Computed values

We ran HSE03 on a 2D sheet of BiSbSeTe₂ and found that its calculated direct gap E_g,dir is 1.333 eV.